DFT results

Q: What does PBE give for Ag$_{2}$NiPd in #47 (-0.8% biaxial strain parallel to (010))?
A: The magnetization M is 0.1 μB/atom.

Q: What does rVV10 give for CoRu$_{11}$ in #25?
A: The magnetization M is 0.1 μB/atom.